Calculated properties

Ba3Rh4Sn4 [I-42m, #121] by r2SCAN → density of states within about 0.4 eV of the Fermi level 0.518 states/eV per atom
ordered NpAs0.5P0.5 [P4/mmm, #123] by OFR2 → density of states within about 0.4 eV of the Fermi level 1.709 states/eV per atom, spin polarisation near the Fermi level 86.53 %, largest spin moment on one atom 3.785 μB
As2CuNiSr2 [P-6m2, #187], neutral missing As atom (VAs) (next to 3 Ni), 24-atom simulation cell by r2SCAN (remark: doubtful) → density of states within about 0.4 eV of the Fermi level 0.426 states/eV per atom
NiP2 [Pnnm, #58], Pt substituting for Ni (PtNi), 1 of 8 replaced by MS1 → density of states within about 0.4 eV of the Fermi level 0.172 states/eV per atom
AgInSe2 [R-3m], Bi substituting for Se, 3.85% Bi by HSE06 → density of states within about 0.4 eV of the Fermi level 0.210 states/eV per atom
Fe11Si5 [Pm-3m], Au substituting for Si (site 2 of 3), 1 in 10 by r2SCAN+rVV10 → density of states within about 0.4 eV of the Fermi level 0.700 states/eV per atom, largest spin moment on one atom 2.764 μB
Co2MoNi [I4/mmm, #139], neutral Mo-on-Ni antisite (MoNi), 32-atom simulation cell by MS1 → density of states within about 0.4 eV of the Fermi level 0.924 states/eV per atom
CdCu3GaMg [P6_3mc, #186] by HSE06 → density of states within about 0.4 eV of the Fermi level 0.157 states/eV per atom
C2MoTa2V [P3m1, #156], Zr substituting for vanadium (Zr_V), 1 of 4 replaced by HISS (remark: doubtful: the average over energy may be far from the value at the Fermi level itself, and can even change the other way) → density of states within about 0.4 eV of the Fermi level 0.289 states/eV per atom
AgCuLaY [P4mm, #99], Fe substituting for Cu (FeCu), 1 of 8 replaced by r2SCAN → density of states within about 0.4 eV of the Fermi level 0.818 states/eV per atom
Sc5SiSe2S2 [C2/m] by WC → density of states within about 0.4 eV of the Fermi level 0.460 states/eV per atom
Sn3Te [P4/mmm], S substituting for Te, 1 in 8 by HSE06 → density of states within about 0.4 eV of the Fermi level 0.357 states/eV per atom